Computed values

| compound | symmetry | case | functional | remark | result |
|---|---|---|---|---|---|
| Cd2Si2PAs3 | Cm | P1 order with 50% unlike pairs | r2SCAN | - | formation energy -0.12 eV per atom |
| BiIn | #123 | at 4 GPa | PBEsol | doubtful | mean Fermi velocity 9.202 10⁵ m/s |
| CdBa2F6 | #139 | - | TASK | doubtful | hole mass (harmonic mean over directions) 1.637 m_e |
| ZnY2SnN4 | I-42m | - | PBEsol | - | hole mass (harmonic mean over directions) 1.815 m_e |
| SnTa4C2Se | #187 | uniaxial strain ∥ [1-100]: +3%, transverse dimensions constant | PBEsol | - | density of states within about 0.2 eV of the Fermi level 0.395 states/eV per atom; uniaxial stress, positive in tension 7.896 GPa |
| MnTe2 | P-3m1 | - | PBEsol+DMFT | - | largest lasting moment of a d shell in the paramagnet 3.310 μB; largest instantaneous moment of a d shell 3.507 μB |
| TiTa5Ge3 | R3 | +1.6% biaxial strain in the (0001) plane | HISS | - | volume 18.0 Å³ per atom |
| ScTiTaO6 | P-31c | - | TPSS | doubtful | mean electron effective mass 1.90 electron masses |
| Cs2PdHgBr6 | I4/mmm | -1% uniaxial strain along [100] | LDA | - | calculated band gap 1.27 eV |
| Au3AgSb | #15 | - | HSE06 | - | density of states within about 0.2 eV of the Fermi level 0.297 states/eV per atom |
| Co8Fe | #139 | - | vdW-DF-C09 | doubtful: it includes the strain energy of another functional's geometry | formation energy 0.03 eV per atom |
| Mn4P3 | #12 | at 12 GPa | r2SCAN | - | density of states within about 0.4 eV of the Fermi level 0.460 states/eV per atom; spin polarisation near the Fermi level -20.32 %; largest spin moment on one atom 2.791 μB |